Calculated properties

When tetragonal ScSr2O4 [I4/mmm, no. 139] is calculated with HSE12s, the theoretical VBM–CBM gap is 0.00 eV. When YZn3Ru2 [Cmmm] is calculated with DFT (PBEsol), the density of states within about 0.2 eV of the Fermi energy is 0.675 states/eV per atom, the shear modulus (VRH average) is 57.41 GPa, the E_Hill is 151.5 GPa, the Voigt-Reuss-Hill Poisson ratio ν_VRH is 0.319, the longitudinal sound velocity vl (polycrystalline) is 5.083 km/s and the vt (polycrystal) is 2.619 km/s. We ran BEEF-vdW on Ir5GaAl4 [P4/mmm] and found that its volume is 13.9 Å3/atom. We ran BLYP on tetragonal TlAlGa4Ni6 [I4/mmm, no. 139] (remark: doubtful: it includes the strain energy of another functional's geometry) and found that its E_f is -0.07 eV/atom.